Simulation summary

Formula & Theory & Length of the Mg-S bond to the dissociating ligand before dissociation [Å] & Overall Wiberg-Mayer bond order between the leaving ligand and the rest of the complex & Reciprocal of the compliance constant of the bond that breaks [N/m] & Bader charge of the leaving ligand in the reactant [e] & Electronic dissociation energy to unrelaxed fragments [kJ mol⁻¹] \\
\hline
gas-phase reaction MgCp2(SMe2) → MgCp2 + Me2S & PBE0-D3(BJ) & 2.751 & 0.15 & 17 & 0.00 & 54 \\